Simulation summary

The etch step (*Si)SiI3 + HI(g) → *SiH + SiI4(g) (HI breaking the last Si-Si back bond; once the site has reacted with 2 HI) on (111)-oriented silicon in which every top surface atom carries one H atom (1.15 nm² cell) was studied in HSE06-D3(BJ)//r2SCAN+rVV10 (remark: r2SCAN+rVV10 missed its lab check on barriers; a lower path may exist; other bonds change too), where its activation energy E_a with respect to the adsorbed reactant state equals 1.68 eV, its energy of the transition state with respect to the infinitely separated reactants equals 1.31 eV and its overall energy barrier (largest increase from any state to a subsequent one, including desorption) equals 1.68 eV.
The etch step (*O)SiF3 + HBr(g) → *OH + SiBrF3(g) (HBr breaking the last Si-O back bond; once the site has reacted with 2 HF) on α-cristobalite SiO2(101) with 4.9 single silanols per nm² (1.63 nm² cell) was studied in r2SCAN+rVV10 (remark: this method missed its lab check on barriers; a higher saddle may lie on the way; the saddle covers only a later part of the step), where its activation energy E_a with respect to the adsorbed reactant state equals 1.33 eV.
Within ωB97M-V//r2SCAN+rVV10, the reaction O-AlMeCl* + H2O → O-AlCl(OH)* + CH4 (co-reactant's ligand exchange; following O-H* + AlMe2Cl → O-AlMeCl* + CH4; the grafted Al is bonded to one O and one OH of the surface) on hydroxylated hexagonal La2O3(0001) (10.0 OH nm⁻²) (1.20 nm² cell) (remark: r2SCAN+rVV10 missed its lab check on barriers; a higher saddle may lie on the way; the barrier may be largely the molecule's release from another site; the saddle covers only a later part of the step) is found to have an energy barrier measured from the adsorbed state of 1.35 eV and an E_TS − E(separated reactants) of 0.51 eV.
The reaction B(C2H5)3(g) + NH2* → NH(B(C2H5)2)* + C2H6(g) (exchange with a surface group; the two bonds swap partners) at a surface Ga atom on otherwise bare GaN(10-10) (a neighbouring N bears H, 1.32 nm² cell) was studied in HSE06-D3(BJ)//r2SCAN+rVV10 (remark: not checked against measurements), where its E_a from an intermediate equals 1.25 eV, its E_TS − E(separated reactants) equals -0.95 eV and its reverse barrier from the adsorbed products equals 1.26 eV.
Within r2SCAN+rVV10, the reaction SiH4(g) + H* → SiH3* + H2(g) (exchange with a surface group; the molecule's Si atom gives one of its own H atoms to the leaving group, and takes the surface's) at a surface N adatom on H-covered InN(0001)-(2×2) surface with N adatoms (1.30 nm² cell) (remark: not checked against measurements; a higher saddle may lie on the way) is found to have an E_a from an intermediate of 3.55 eV, an E_TS − E(separated reactants) of 2.11 eV and a reverse barrier from the adsorbed products of 2.57 eV.
Within ωB97M-V//r2SCAN+rVV10, the etch step *PH + HCl(g) → Cl (on 2 In) + *PH-H (HCl splitting its H-Cl bond) on InP(100)-(2×2), ending in P dimers with one H each (1.39 nm² cell) (remark: not checked against measurements) is found to have an energy barrier from the adsorbed state of 0.83 eV, an E_TS − E_separated reactants of 0.47 eV and a barrier height for the reverse reaction of 1.55 eV.
The reaction Sn-O + NH3 → Sn-NH2 + H-O of one molecule with one Sn-O bond in amorphous SnO2 network (at one 2.12 Å bond picked as typical, with the attacked Sn bonded to 6 O, and the leaving O to 4 Sn at angles of 95°, 100° and 117° to the bond) was studied in r2SCAN on r2SCAN+rVV10 geometries (remark: barely checked against measurements; a learned potential made the glass; other bonds change too; probably about 0.2 eV too low, to judge by coupled cluster on molecules; the search is unsure in glasses with a metal; includes the molecule's move from another atom, where it may react more easily), where its barrier height from the molecule's lowest-energy configuration adjacent to the bond equals 0.88 eV.
Within RPBE//r2SCAN+rVV10, the etch step (*Ge)2Ge(OH)2 + HF(g) → (*Ge)GeF(OH)2 + *GeH (HF breaking the Ge-Ge back bond; once the site has reacted with 1 H2O) on dimerized Ge(100)-(2×1) with one terminal Ge-H bond per dimer atom (1.28 nm² cell) (remark: r2SCAN+rVV10 missed its lab check on barriers) is found to have an activation energy E_a with respect to the adsorbed reactant state of 1.80 eV, an energy of the transition state with respect to the infinitely separated reactants of 1.60 eV and a backward barrier of 1.34 eV.
The reaction O-H* + O-GaMe2* → (O)2GaMe* + CH4 (later ligand exchange; following O-H* + GaMe3 → O-GaMe2* + CH4; the grafted Ga is bonded to one O and one OH of the surface) on hydroxylated monoclinic HfO2(-111), with 2.3 terminal OH and 2.3 bridging OH per nm² (1.31 nm² cell) was studied in HSE06-D3(BJ)//r2SCAN+rVV10 (remark: r2SCAN+rVV10 missed its lab check on barriers), where its barrier height ΔE‡ equals 1.71 eV and its reverse barrier from the adsorbed products equals 1.30 eV.
Within HSE06-D3(BJ)//r2SCAN+rVV10 with a CCSD(T) cluster correction, the reaction N-SiH2(NH2)* + NH3 → N-SiH(NH2)2* + H2 (co-reactant's ligand exchange; following N-H* + SiH2(NEt2)2 → N-SiH2(NEt2)* + HNEt2 and then N-SiH2(NEt2)* + NH3 → N-SiH2(NH2)* + HNEt2; the grafted Si is bonded to one NH of the surface) on (0001) surface of β-Si3N4 covered with NH2 (6.0 nm⁻²) and NH (6.0 nm⁻²) (1.50 nm² cell) (remark: r2SCAN+rVV10 missed its lab check on barriers) is found to have a reaction barrier with respect to the adsorbed initial state of 1.58 eV, a barrier height measured from the separated reactants of 1.19 eV and a reverse barrier from the adsorbed products of 1.76 eV.
Within ωB97M-V//r2SCAN+rVV10, the ligand transfer F* + Zn(C2H5)2 → C2H5* + ZnF(C2H5), which hands C2H5 to a top Li atom (originally bonded to 5 F) on LiF(100) slab (1.18 nm² cell) (remark: r2SCAN+rVV10 missed its lab check on barriers; no saddle was found) is found to have an energy barrier from the adsorbed state of 2.99 eV.
The etch step Cl2(g) → 2 Cl (each on 1 Si) (Cl2 breaking its Cl-Cl bond) on bare 4H-SiC(11-20) surface (1.07 nm² cell) was studied in HSE06-D3(BJ)//r2SCAN+rVV10 (remark: not checked against measurements; a spin crossing wasn't calculated; the path was followed in a higher electronic state; the saddle may be that of another motion), where its energy barrier from the adsorbed state equals 0.06 eV, its E_TS − E_separated reactants equals -0.54 eV and its barrier height for the reverse reaction equals 3.73 eV.
The ligand transfer F* + SiCl4 → Cl* + SiFCl3, which hands Cl to the added Zr atom (originally bonded to 6 F; already with 1 Cl in place of as many F) on β-ZrF4(100) with one ZrF4 adunit (1.54 nm² cell) was studied in rev-vdW-DF2//r2SCAN+rVV10 (remark: r2SCAN+rVV10 missed its lab check on barriers), where its energy barrier from the adsorbed state equals 0.67 eV, its E_TS − E_separated reactants equals 0.29 eV, its reverse barrier from the adsorbed products equals 0.71 eV and its overall barrier including desorption (largest rise from any state to a later one) equals 0.67 eV.
The reaction Ni(CO)4 → Ni(CO)3* + CO (neutral ligand's displacement) on hydroxyl-covered α-Al2O3(0001) surface bearing 15.3 bridging OH groups nm⁻² (1.37 nm² cell) was studied in ωB97M-V//r2SCAN+rVV10 (remark: not checked against measurements), where its energy barrier measured from the adsorbed state equals 0.91 eV, its E_TS − E(separated reactants) equals 0.41 eV, its reverse barrier from the adsorbed products equals 0.31 eV and its overall energy barrier including desorption (largest rise from any state to a later one) equals 0.91 eV.
The etch step (*Si)SiF3 + F(g) → *Si• + SiF4(g) (F• breaking the last Si-Si back bond; once the site has reacted with 2 F2) on Si0.5Ge0.5(100)-(2×1), with one F on each dimer atom (at a site where one Si atom starts bonded to F at 1.56, F at 1.58, F at 1.59, Si at 2.34 Å, 1.22 nm² cell) was studied in r2SCAN+rVV10 (remark: this method missed its lab check on barriers; no saddle was found; one random arrangement of the alloy; semilocal DFT tends to lower or remove radicals' barriers), where its activation energy from the initial state equals 0.00 eV.
Within rev-vdW-DF2//r2SCAN+rVV10, the reaction NH3 → NH2* + H* (dissociative adsorption) on bare Cu(111) facet (0.88 nm² cell) (remark: r2SCAN+rVV10 missed its lab check on barriers) is found to have an energy barrier measured from the adsorbed state of 1.61 eV, an E_TS − E(separated reactants) of 0.96 eV and a reverse activation barrier E_a(rev) of 0.88 eV.
The reaction O-InEt2* + H2O → O-InEt(OH)* + C2H6 (co-reactant's ligand exchange; following O-H* + InEt3 → O-InEt2* + C2H6; the grafted In is bonded to two O of the surface) on amorphous InGaZnO4 with 6.9 OH per nm² (1.16 nm² cell) was studied in rev-vdW-DF2//r2SCAN+rVV10 (remark: r2SCAN+rVV10 missed its lab check on barriers; one patch of a glass that a learned potential made; other bonds change too; the barrier may be largely the molecule's release from another site), where its reaction barrier with respect to the adsorbed initial state equals 1.34 eV, its barrier height measured from the separated reactants equals 0.55 eV and its reverse barrier from the adsorbed products equals 1.31 eV.